Calculated properties

HSE06@PBE run on Ge5STe4 (Cm), (010) surface, 8.3 Å film finished: calculated smallest direct gap = 1.338 eV